Simulation summary

compound & system & theory & remark & calculated band-gap energy [eV] \\
\hline
superlattice of alternating rutile TiO₂ and SiO₂ layers in the (001) orientation & 3 and 1 cation planes in turn, stress-free, space group Amm2 & HSE06 on r²SCAN+rVV10 geometries & not checked against measurements & 3.26 \\